Calculated properties

gas-phase dissociation Ti(NCO)(NMe2)3 → Ti(NCO)(NMe2)2 + NMe2 by B2GP-PLYP-D3(BJ)//ωB97X-D3(BJ) (remark: not checked against measurements) → energy required to break the bond at T = 0 K 3.65 eV
thermal ALD of MoSi2 on Si-terminated hexagonal MoSi2(10-11) from Mo((CH3)3CN)2(N(CH3)2)2, then SiCl4, then H2, doses: 10 Pa for 2 s then 100 Pa for 10 s then 100 Pa for 10 s, with 5 s purges by a mean-field microkinetic model on r²SCAN+rVV10//rev-vdW-DF2 (worse than guessing on published processes) (remark: this model missed its lab check; growth from the precursor alone may be false; the model has no sink for the precursor's carbon, so any that stays limits growth; some by-products' volatility is assumed; saturation is unsure, as dense layers rebuild the surface; no growth of MoSi2, with solid Si3N4 favoured; that may be false, as this functional puts deposition too far uphill) → net Mo growth per cycle at 100 °C 0.00 atoms/nm², net Si growth per cycle at 100 °C 0.00 atoms/nm²
NH3* → NH2* + H* on Rh(111) precovered with 3.0 PF3/nm², lateral cell area: 1.01 nm² by optB88-vdW//rev-vdW-DF2 (remark: the same calculation in rev-vdW-DF2 missed its lab check on clean surfaces' barriers; any barrier to entering the layer is left out) → TS energy vs. gas-phase reactant 0.18 eV
C on Si's site near the interface of Al2O3 on 4H-SiC(0001), 1.0 Å into the 4H-SiC from interface 1, the Si face, (0001), of 4H-SiC against Al2O3, at a site bonded to 3 C + 1 O by TASK (remark: one site in one model; includes a wider rearrangement of the stack; not converged with the cell's size; an unsure charge correction; the same calculation in HSE06 missed its lab check) → defect effective U parameter centered on charge state -1 -1.97 eV
cadmium telluride, complex of P on the Te site and the H interstitial, charge 0, atom: Te with 4 Cd at 2.77 to 2.87 Å, 3.9 Å from the defect by r²SCAN ΔSCF (remark: such values missed their lab check, which had only other elements) → Te 3d XPS chemical shift relative to the defect-free host 0.15 eV, initial-state Te 3d binding-energy shift with respect to the pristine crystal 0.15 eV, final-state relaxation contribution to the Te 3d BE shift from the perfect-lattice value 0.00 eV
Sn(NMe2)4 adsorbed on hydroxylated wurtzite ZnO(0001), with 5.6 bridging OH per nm², coverage 0.92 per nm², intact by r²SCAN+rVV10 (remark: the slab has an unscreened polarization field; a bond of the surface opens) → length of the shortest adsorbate-to-surface Sn-O bond 2.11 Å, length of the shortest adsorbate-to-surface N-Zn bond 2.08 Å, largest change in Sn-N bond length on adsorption 0.146 Å, largest change in C-N bond length on adsorption 0.029 Å
decomposition of surface-bound SiH4 to surface-bound SiH3 and H on Si-terminated PtSi(011) (b < a < c) bearing an Si precoverage of 15.8 per nm², lateral cell area: 1.58 nm² by RPBE//rev-vdW-DF2 (remark: the surface itself rearranges; the layer rearranges into a lower form than its reference; an adsorbed state may be short-lived; the search may have missed a lower arrangement of the layer) → transition-state energy relative to the separately adsorbed products 1.70 eV
amorphous phase of In-Ga-Zn-O with 1:3:2 cation stoichiometry, O atom (bonded to 2 In and 2 Ga at 1.90 to 2.47 Å), pristine structure from quench run 6 by LAK on r²SCAN geometries (remark: such values missed their lab check; a learned potential made the glass) → nuclear quadrupole coupling constant C_Q of ¹⁷O -3.13 MHz